| Formula | Case | Theory | Conduction-band effective mass [m₀] |
|---|---|---|---|
| β-tetrabromosilane | -0.75% uniaxial strain along [001] | rev-vdW-DF2 | 0.61 |